formula  space group  functional  magnetization M [μB per atom]
Li₃(N₃)Br₂  No. 12  r2SCAN  0.0
thallium bismuth gold telluride (Tl₃BiAu₂Te₄)  No. 12  r2SCAN+rVV10  0.0